Compound & Symmetry & System & Method & Softest optical mode frequency at q = 0 (negative if unstable) [cm^-1] \\
\hline
Zn4SSe2Te & Pmm2 & - & DFT-PBEsol & 50.41 \\
Sr2RuZrO6 & I4/m & - & MACE-MPA-0 (machine-learned potential) & -44.49 \\
delafossite CuInO2 & R-3m & - & DFT-PBEsol & 123.5 \\
hcp Li & - & +2% uniaxial strain along [11-20], other dimensions held & MEAM (force field) & 123.4 \\